First-principles data

SCAN run on PtPd5As (P4/mmm) finished: volume = 15 Å³/atom
HSE06+D3(BJ) run on monoclinic ordered Hf₀.₅Zr₀.₅STe (Cm, monoclinic), biaxially strained by +1% in the (100) plane finished: volume = 26 Å³/atom
PBEsol run on monoclinic BaSrCaB₂O₆ (Cm, monoclinic) finished: volume = 13 Å³/atom
PET-MAD-S 1.6 (machine-learned potential) run on NbVO5 (Pmn21), +2.4% biaxial strain in the (001) plane finished: volume = 14 Å³/atom
MACE-MPA-0 (machine-learned potential) run on tetragonal YPd₆Zn (P4/mmm, tetragonal) finished: volume = 17 Å³/atom
HSE06 run on tetragonal Ca₈AgPd₃ (P422, tetragonal) finished: volume = 29 Å³/atom
PET-MAD-S 1.6 (machine-learned potential) run on tetragonal La₄Zr₄BiPb₃ (I4mm, tetragonal) finished: volume = 30 Å³/atom
PET-OMat-S (machine-learned potential) run on tetragonal TiNiSi₂ (P4/nmm, tetragonal) finished: volume = 13 Å³/atom
PET-MAD-S 1.6 (machine-learned potential) run on cubic dizirconium carbide finished: volume = 18 Å³/atom
LDA run on monoclinic ordered ZnSe₀.₅S₀.₂₅Te₀.₂₅ (Pm, monoclinic) finished: volume = 21 Å³/atom
WC run on tetragonal LaOs₂Si₂ (I4/mmm, tetragonal) finished: volume = 18 Å³/atom
r2SCAN+rVV10 run on trigonal Nb₃Se₂Te₄ (P3m1, trigonal), P = 2 GPa finished: volume = 25 Å³/atom